Simulation summary

DFT (PBEsol) gives CoPdGe(100) surface (No. 129) (7.1-Å-thick slab) a γ_surf of 1.85 J/m².
DFT (PBEsol) predicts that AgAuSSe(11-20) surface (No. 160) (4.0-Å-thick slab) (remark: doubtful: it includes the strain energy of another functional's geometry) has a γ_surf of 0.19 J/m².
DFT (PBE) predicts that α-germanium telluride(11-20) surface (No. 160) (8.4-Å-thick slab) has a γ_surf of 0.21 J/m².
DFT (PBEsol) predicts that the (11-20) surface of HfOTe (P3m1) (3.5 Å film) has a γ_surf of 0.38 J/m².
spline MEAM (force field) predicts that molybdenum(110) surface (19.9-Å-thick slab) has a γ_surf of 2.62 J/m². When Mo (Im-3m) is measured, the mean surface energy is 1.96 J/m² (solid-vapor, at the melting point).
r2SCAN meta-GGA gives B3As2Sb(11-20) surface (No. 156) (5.2-Å-thick slab) a γ_surf of 1.36 J/m².
DFT-LDA gives TiNiGe2(100) surface (No. 31) (3.9-Å-thick slab) (remark: doubtful: it includes the strain energy of another functional's geometry) a γ_surf of 1.38 J/m².
r2SCAN meta-GGA predicts that ScCu2N2I(11-20) surface (No. 187) (9.7-Å-thick slab) has a γ_surf of 0.42 J/m².
DFT (PBEsol) predicts that VWSi4(010) surface (No. 65) (15.6-Å-thick slab) has a γ_surf of 2.59 J/m².
PET-MAD-S 1.6 (machine-learned potential) gives TiNbC2(10-10) surface (No. 166) (3.6-Å-thick slab) a γ_surf of 3.08 J/m².
r2SCAN+rVV10 gives the (010) surface of MgCd2Te3 (Imm2) (13.7 Å film) (remark: doubtful: it includes the strain energy of another functional's geometry) a γ_surf of 0.37 J/m².
DFT (PBE) predicts that ScHfCo2(110) surface (No. 225) (6.7-Å-thick slab) has a γ_surf of 1.78 J/m².
RPBE gives tungsten mononitride(10-10) surface (No. 186) (5.0-Å-thick slab) (remark: doubtful: it includes the strain energy of another functional's geometry) a γ_surf of 0.72 J/m².
PET-OMAD-S (machine-learned potential) predicts that dihafnium sulfide(10-10) surface (No. 194) (8.7-Å-thick slab) has a γ_surf of 1.97 J/m².
DFT (PBEsol) gives TiMnGa2(110) surface (No. 47) (6.6-Å-thick slab) a γ_surf of 1.46 J/m².
PET-MAD-S 1.6 (machine-learned potential) predicts that the (11-20) surface of InGaSb2 (P3m1) (4.5 Å film) has a γ_surf of 0.39 J/m².
PET-OMat-S (machine-learned potential) predicts that the (110) surface of AgPb (Pm-3m) (7.8 Å film) has a γ_surf of 0.33 J/m².
DFT (PBEsol) predicts that L12 MnNi3(111) surface (6.1-Å-thick slab) has a γ_surf of 2.43 J/m².
PW91 gives Ti6GaAl5(001) surface (No. 12) (17.8-Å-thick slab) (remark: doubtful: it includes the strain energy of another functional's geometry) a γ_surf of 1.69 J/m².
DFT-LDA predicts that the (001) surface of Ni2Cu2Al3 (C2/m) (17.6 Å film) (remark: doubtful: it includes the strain energy of another functional's geometry) has a γ_surf of 2.10 J/m².
r2SCAN+D3(BJ)-ATM predicts that Ga2AlAs3(100) surface (No. 44) (6.0-Å-thick slab) has a γ_surf of 0.93 J/m².
DFT-LDA gives the (010) surface of TiTaAl4 (Amm2) (7.7 Å film) a γ_surf of 2.02 J/m².
AM05 predicts that Ruddlesden-Popper Sr2MnO4(001) surface (12.5-Å-thick slab) (remark: not the ground state; doubtful: it includes the strain energy of another functional's geometry) has a γ_surf of 0.61 J/m².
CHGNet 0.3.0 (machine-learned potential) predicts that ordered Cd0.5Zn0.5O(11-20) surface (No. 160) (5.1-Å-thick slab) has a γ_surf of 0.54 J/m².